Calculated properties

| formula | case | theory | remark | result |
|---|---|---|---|---|
| methylated amorphous SiO2 as a model for SiOCH, with 2.8 Si–CH3 nm⁻² and 1.4 OH nm⁻² | H2 adsorbed on a full inhibitor layer of methanesulfonic acid (bound by MeSO3H + OH* → CH3SO3* + H2O; 0.7 per nm²), at a gas pressure of 10 Pa, in a 1.45 nm² simulation cell | transition-state theory on ωB97M-V//r2SCAN+rVV10 | r2SCAN+rVV10 missed its lab check on layers' densities and losses; one patch of a glass that a learned potential made; the slab may have a lower form | log10 of the equilibrium fractional coverage by the intact molecule, ignoring reactions (250 °C) -6.7 |
| amorphous In-Ga-Zn oxide (In:Ga:Zn = 1:3:6) | H atom (neighbours Ga at 1.60 Å (which has 3 O), Zn at 1.91 Å (3 O); nearest O at 2.45 and 2.60 Å) at interstitial H (charge -1; as H on metal; nearest metals Ga at 1.6 Å, Zn at 1.9 Å, Zn at 2.6 Å, Ga at 2.7 Å and Ga at 3.1 Å) | LAK on r2SCAN geometries | such values missed their lab check, which had only other elements; a learned potential made the glass; usually not the lowest form at this charge | quadrupole coupling C_Q of ²H 0.077 MHz; field-gradient asymmetry η 0.04 |
| one Co atom on free-standing graphene with a Stone-Wales defect | - | r2SCAN+rVV10 | not checked against measurements | barrier to pass through the sheet from where it lands 2.48 eV |
| gas-phase dissociative electron attachment e⁻ + GeMe(OH) → Ge(OH)⁻ + CH3 | - | B2GP-PLYP-D3(BJ)//ωB97X-D3(BJ) | not checked against measurements | thermochemical threshold energy at 0 K 2.19 eV |